C6ClI2N3O6 (C2) | HSE06+D3(BJ) (remark: doubtful: it includes the strain energy of another functional's geometry) | formation energy from the elements 0.07 eV/atom